Simulation summary

compound  symmetry  system  theory  result
BiSb3Se3Te3  -  sheet, +2% uniaxial strain in its plane, at right angles to a shortest lattice vector  MACE-MPA-0+D3(BJ) (machine-learned potential)  E_strained − E_unstrained 1.586 meV/atom; 2D uniaxial stress σ (positive in tension) 0.838 N/m
NiAl7  C2/m  -1.5% biaxial strain in the (001) plane  EAM (force field)  E_strained − E_unstrained 3.042 meV/atom; average of the two in-plane principal stresses (tension taken as positive) -2.214 GPa
Cu2SnS3  Cc  -1% biaxial strain in the (001) plane  PBEsol  E_strained − E_unstrained 1.919 meV/atom; average of the two in-plane principal stresses (tension taken as positive) -1.422 GPa
CoCu₂SiS₄  I4̄2m  ε_biax = -0.8% in the (001) plane  SevenNet-0 (machine-learned potential)  E_strained − E_unstrained 0.369 meV/atom; average of the two in-plane principal stresses (tension taken as positive) -0.416 GPa
SnZrS₄  -  sheet, uniaxial ΔL/L_0 = +1.6% along the in-plane direction orthogonal to a shortest lattice vector  PBEsol  E_strained − E_unstrained 1.425 meV/atom; 2D uniaxial stress σ (positive in tension) 0.874 N/m
C  Fmmm  +4.5% shear, axes [010] and [001]  LDA  E_strained − E_unstrained -0.158 meV/atom; shear stress -0.121 GPa
ordered Ga₀.₂Al₀.₈Sb  Imm2  ε_biax = +1.5% in the (100) plane  PBEsol  E_strained − E_unstrained 4.354 meV/atom; average of the two in-plane principal stresses (tension taken as positive) 1.591 GPa
FeAsS  P21/c  +4.5% shear strain between [100] and [010]  PET-MAD-S 1.6 (machine-learned potential)  E_strained − E_unstrained 10.78 meV/atom; shear stress 5.403 GPa
Cd₃TeS₂  Cmc2₁  ε_[100] = +1.2%, uniaxial  PET-OMAD-S (machine-learned potential)  E_strained − E_unstrained 0.564 meV/atom; applied uniaxial stress (σ > 0 for tension) 0.535 GPa
ordered WS₁.₂₅Te₀.₇₅  Cm  ε_biax = -2.4% in the (100) plane  MACE-MPA-0+D3(BJ) (machine-learned potential)  E_strained − E_unstrained 15.38 meV/atom; average of the two in-plane principal stresses (tension taken as positive) -5.121 GPa
AlAuMn₂  Pmmm  ε_biax = +1.5% in the (001) plane  PET-OMat-S (machine-learned potential)  E_strained − E_unstrained 3.584 meV/atom; average of the two in-plane principal stresses (tension taken as positive) 2.508 GPa
TiO₂(B)  -  (001)-plane biaxial strain: +1.6%, cell clamped out of plane  PET-OMat-S (machine-learned potential)  E_strained − E_unstrained 8.112 meV/atom; average of the two in-plane principal stresses (tension taken as positive) 6.370 GPa
NbW₇  P4̄m2  +1.6% strain along [100], no Poisson relaxation  LAK  E_strained − E_unstrained 6.738 meV/atom; applied uniaxial stress (σ > 0 for tension) 8.225 GPa
NbTiSi₄  F222  ε_biax = -2.4% in the (010) plane  PET-OMat-S (machine-learned potential)  E_strained − E_unstrained 22.92 meV/atom; average of the two in-plane principal stresses (tension taken as positive) -10.95 GPa
InSe  -  sheet, uniaxial strain of +1.6% in the sheet plane, transverse to the shortest primitive vector, no Poisson relaxation  PBE  E_strained − E_unstrained 1.388 meV/atom; 2D uniaxial stress σ (positive in tension) 0.763 N/m
zinc-blende AlP  F-43m  +0.8% uniaxial strain along [110]  PET-OMAD-S (machine-learned potential)  E_strained − E_unstrained 0.412 meV/atom; applied uniaxial stress (σ > 0 for tension) 0.859 GPa
alpha-B  R-3m  +1.5% uniaxial strain along [1-100]  r2SCAN  E_strained − E_unstrained 2.061 meV/atom; applied uniaxial stress (σ > 0 for tension) 6.244 GPa
Zn₂HgCdS₄  P3m1  (0001)-plane biaxial strain: +2%, cell clamped out of plane  r2SCAN  E_strained − E_unstrained 7.119 meV/atom; average of the two in-plane principal stresses (tension taken as positive) 2.604 GPa
BP  P6₃/mmc  ε_[11̄00] = -1%, uniaxial  LDA  E_strained − E_unstrained 1.985 meV/atom; applied uniaxial stress (σ > 0 for tension) -3.986 GPa
HfSeTe  -  sheet, isotropic in-plane strain of +2.4%  RPBE  E_strained − E_unstrained 10.99 meV/atom; avg. in-plane σ_2D (tension > 0) 1.622 N/m
α-cristobalite SiO₂  -  +1.5% shear, axes [110] and [001]  BKS (force field)  E_strained − E_unstrained 0.670 meV/atom; shear stress 1.086 GPa
FeCrB₈  P2/m  (001)-plane biaxial strain: +2.4%, cell clamped out of plane  PBEsol  E_strained − E_unstrained 15.22 meV/atom; average of the two in-plane principal stresses (tension taken as positive) 14.01 GPa
Ni₃Co₃Fe₂  P4̄m2  (001)-plane biaxial strain: +2.25%, cell clamped out of plane  MACE-MPA-0 (machine-learned potential)  E_strained − E_unstrained 12.49 meV/atom; average of the two in-plane principal stresses (tension taken as positive) 7.686 GPa
Ga₂InP₃  P3m1  (112̄0)-plane biaxial strain: -3.6%, cell clamped out of plane  PET-OMAD-S (machine-learned potential)  E_strained − E_unstrained 33.53 meV/atom; average of the two in-plane principal stresses (tension taken as positive) -7.354 GPa
Al₂O₃  Pna2₁  ε_biax = -1.2% in the (010) plane  rigid-ion Morse (force field)  E_strained − E_unstrained 3.300 meV/atom; average of the two in-plane principal stresses (tension taken as positive) -5.071 GPa
β-Si3N4  P63/m  -0.8% biaxial strain in the (10-10) plane  PBEsol  E_strained − E_unstrained 1.987 meV/atom; average of the two in-plane principal stresses (tension taken as positive) -3.840 GPa
Hf₂Y₂O₇ pyrochlore  -  ε_[001] = +2%, uniaxial  PBE  E_strained − E_unstrained 4.134 meV/atom; applied uniaxial stress (σ > 0 for tension) 5.171 GPa
Ta2AsP  Imm2  +3% uniaxial strain along [010]  PBE  E_strained − E_unstrained 9.229 meV/atom; applied uniaxial stress (σ > 0 for tension) 6.013 GPa
MoSeTe  R3m  ε_biax = +2% in the (0001) plane  PET-OMat-S+D3(BJ) (machine-learned potential)  E_strained − E_unstrained 9.604 meV/atom; average of the two in-plane principal stresses (tension taken as positive) 3.567 GPa
TiHfPb₂O₆  Pmm2  ε_biax = +1% in the (001) plane  PET-MAD-S 1.6 (machine-learned potential)  E_strained − E_unstrained 1.922 meV/atom; average of the two in-plane principal stresses (tension taken as positive) 2.294 GPa
CuIn2GeO6  P-6m2  +3% biaxial strain in the (11-20) plane, other dimensions held  CHGNet 0.3.0 (machine-learned potential)  E_strained − E_unstrained 16.12 meV/atom; average of the two in-plane principal stresses (tension taken as positive) 6.476 GPa
ordered In₀.₅Al₀.₅P  P4̄m2  ε_biax = +1% in the (001) plane  PBE  E_strained − E_unstrained 1.478 meV/atom; average of the two in-plane principal stresses (tension taken as positive) 1.017 GPa